{"compound": "hexagonal La2O3", "space_group": "P-3m1, trigonal", "system": "Y on the La site (Y_La), in the q = 0 charge state", "method": "r²SCAN", "remark": "such values missed their lab check", "initial-state O 1s binding-energy shift from the perfect crystal (mean over 2 atoms 2.2 Å from the defect's centre) [eV]": -0.05, "initial-state O 1s binding-energy shift from the perfect crystal (mean over 2 atoms 2.3 Å from the defect's centre) [eV]": -0.06, "initial-state O 1s binding-energy shift from the perfect crystal (mean over 3 atoms 2.7 Å from the defect's centre) [eV]": -0.03, "initial-state O 1s binding-energy shift from the perfect crystal (one atom 3.8 Å from the defect's centre) [eV]": -0.07}
{"compound": "monoclinic HfO2", "system": "complex formed by N on the O site and Sr on the Hf site (N_O–Sr_Hf), charge state -1, at the O site coordinated by 3 Hf at 2.04–2.14 Å", "method": "r²SCAN", "remark": "such values missed their lab check", "initial-state O 1s binding-energy shift from the perfect crystal (one atom 3.1 Å from the defect's centre, the lower in value of 2 sorts there) [eV]": -0.60, "initial-state O 1s binding-energy shift from the perfect crystal (one atom 3.1 Å from the defect's centre, the higher in value of 2 sorts there) [eV]": -0.51, "initial-state O 1s binding-energy shift from the perfect crystal (one atom 3.5 Å from the defect's centre) [eV]": -0.26, "initial-state O 1s binding-energy shift from the perfect crystal (one atom 3.9 Å from the defect's centre, the lower in value of 2 sorts there) [eV]": -0.71, "initial-state O 1s binding-energy shift from the perfect crystal (one atom 3.9 Å from the defect's centre, the higher in value of 2 sorts there) [eV]": -0.65}
{"compound": "beta-Ga2O3", "space_group": "C2/m", "system": "Hf on Ga's site next to interstitial O, charge +1, on the Ga site with 6 O at 1.94 to 2.07 Å and the O site with 3 Ga at 1.84 to 1.94 Å", "method": "r²SCAN", "remark": "such values missed their lab check", "initial-state O 1s binding-energy shift from the perfect crystal (one atom 2.9 Å from the defect's centre, the lower in value of 2 sorts there) [eV]": 0.29, "initial-state O 1s binding-energy shift from the perfect crystal (one atom 2.9 Å from the defect's centre, the higher in value of 2 sorts there) [eV]": 0.57, "initial-state O 1s binding-energy shift from the perfect crystal (one atom 3.1 Å from the defect's centre) [eV]": 0.42, "initial-state O 1s binding-energy shift from the perfect crystal (one atom 3.7 Å from the defect's centre, the lower in value of 2 sorts there) [eV]": 0.25, "initial-state O 1s binding-energy shift from the perfect crystal (one atom 3.7 Å from the defect's centre, the higher in value of 2 sorts there) [eV]": 0.39, "initial-state O 1s binding-energy shift from the perfect crystal (one atom 4.8 Å from the defect's centre) [eV]": 0.49}
{"compound": "alpha-Al2O3", "space_group": "R-3c", "system": "Ga on Al's site next to interstitial Cu, charge +1", "method": "r²SCAN", "remark": "such values missed their lab check", "initial-state O 1s binding-energy shift from the perfect crystal (mean over 3 atoms 1.7 Å from the defect's centre) [eV]": 0.55, "initial-state O 1s binding-energy shift from the perfect crystal (mean over 3 atoms 2.1 Å from the defect's centre) [eV]": 0.74, "initial-state O 1s binding-energy shift from the perfect crystal (mean over 3 atoms 3.5 Å from the defect's centre) [eV]": 0.66, "initial-state O 1s binding-energy shift from the perfect crystal (mean over 3 atoms 3.9 Å from the defect's centre) [eV]": 0.74}
{"compound": "monoclinic ZrO2", "system": "complex formed by Cl on the O site and Mg on the Zr site (Cl_O–Mg_Zr), charge state +3, at the O site coordinated by 3 Zr at 2.05–2.16 Å", "method": "r²SCAN", "remark": "such values missed their lab check", "initial-state O 1s binding-energy shift from the perfect crystal (one atom 1.3 Å from the defect's centre) [eV]": 3.31, "initial-state O 1s binding-energy shift from the perfect crystal (one atom 1.7 Å from the defect's centre) [eV]": 3.20, "initial-state O 1s binding-energy shift from the perfect crystal (one atom 2.4 Å from the defect's centre) [eV]": 0.42, "initial-state O 1s binding-energy shift from the perfect crystal (one atom 2.7 Å from the defect's centre, the lower in value of 2 sorts there) [eV]": 0.09, "initial-state O 1s binding-energy shift from the perfect crystal (one atom 2.7 Å from the defect's centre, the higher in value of 2 sorts there) [eV]": 0.18, "initial-state O 1s binding-energy shift from the perfect crystal (one atom 2.8 Å from the defect's centre) [eV]": 0.03}
{"compound": "ordered Hf0.5Zr0.5O2", "space_group": "Pc, monoclinic", "system": "complex formed by Al on the Hf site and Y on the Hf site (Al_Hf–Y_Hf), polar orthorhombic phase, alternating Hf/Zr (001) layers, charge state -2", "method": "r²SCAN", "remark": "such values missed their lab check", "initial-state O 1s binding-energy shift from the perfect crystal (one atom 3.2 Å from the defect's centre) [eV]": -0.53, "initial-state O 1s binding-energy shift from the perfect crystal (one atom 3.4 Å from the defect's centre, the lower in value of 2 sorts there) [eV]": -0.44, "initial-state O 1s binding-energy shift from the perfect crystal (one atom 3.4 Å from the defect's centre, the higher in value of 2 sorts there) [eV]": -0.20, "initial-state O 1s binding-energy shift from the perfect crystal (one atom 3.5 Å from the defect's centre, the lower in value of 2 sorts there) [eV]": -0.83, "initial-state O 1s binding-energy shift from the perfect crystal (one atom 3.5 Å from the defect's centre, the higher in value of 2 sorts there) [eV]": -0.45, "initial-state O 1s binding-energy shift from the perfect crystal (one atom 3.9 Å from the defect's centre) [eV]": -0.49}